[transition-state theory on ωB97M-V//r²SCAN+rVV10] Ge(001)-(2×1)-Cl surface, reaction GeCl2(g) + Cl* → GeCl3* (insertion in a surface bond) at a surface Ge atom, lateral cell area of 2.56 nm² (remark: not checked against measurements): log10 of the rate of crossing the barrier in s⁻¹ (from the gas at 1 Torr, per free site, 300 °C) = -3.2, log10 of the rate of crossing the barrier in s⁻¹ (from the gas at 1 Torr, per free site, 400 °C) = -2.6, log10 of the rate of crossing the barrier in s⁻¹ (from the gas at 1 Torr, per free site, 500 °C) = -2.1, log10 of the rate constant of crossing the barrier in s⁻¹ (from the adsorbed state, 300 °C) = 5.3, log10 of the rate constant of crossing the barrier in s⁻¹ (from the adsorbed state, 400 °C) = 6.3, log10 of the rate constant of crossing the barrier in s⁻¹ (from the adsorbed state, 500 °C) = 7.0
[transition-state theory on RPBE//r²SCAN+rVV10] Si(110), with one H on each top Si atom, etch step H2O2(g) → H2O (near the surface, with no covalent bond to it) + O (on the site's own Si and its neighbour Si), with the surface's Si-Si (the named bond) parted (the first reaction of H2O2 near the Si-Si chain bond of (*Si)(*SiH)2SiH), 1.25 nm² cell (remark: r2SCAN+rVV10 missed its lab check on barriers; another bond may react more easily): log10 of the rate of crossing the barrier in s⁻¹ (from the gas at 1 Torr, per free site, 25 °C) = -11.4, log10 of the rate of crossing the barrier in s⁻¹ (from the gas at 1 Torr, per free site, 250 °C) = -5.1, log10 of the rate of crossing the barrier in s⁻¹ (from the gas at 1 Torr, per free site, 600 °C) = -1.5
[transition-state theory on RPBE//r²SCAN+rVV10] SiO2(101) surface (α-cristobalite) bearing 4.9 OH/nm² as single silanols, reaction O-Co(iPr-amd)* + NH3 → O-Co(NH2)* + HiPr-amd (co-reactant's ligand exchange; following O-H* + Co(iPr-amd)2 → O-Co(iPr-amd)* + HiPr-amd; the grafted Co is bonded to one O and one OH of the surface; iPr-amd = N,N'-diisopropylacetamidinato), lateral cell area of 1.63 nm² (remark: r2SCAN+rVV10 missed its lab check on barriers; a barrierless path may exist; the reference surface isn't in its lowest form; the reference surface relaxed to a lower form): log10 of the rate of crossing the barrier in s⁻¹ (from the gas at 1 Torr, per free site, 200 °C) = 0.8, log10 of the rate of crossing the barrier in s⁻¹ (from the gas at 1 Torr, per free site, 300 °C) = 1.0, log10 of the rate of crossing the barrier in s⁻¹ (from the gas at 1 Torr, per free site, 400 °C) = 1.2, log10 of the rate constant of crossing the barrier in s⁻¹ (from the adsorbed state, 100 °C) = 5.7, log10 of the rate constant of crossing the barrier in s⁻¹ (from the adsorbed state, 200 °C) = 7.1, log10 of the rate constant of crossing the barrier in s⁻¹ (from the adsorbed state, 300 °C) = 8.0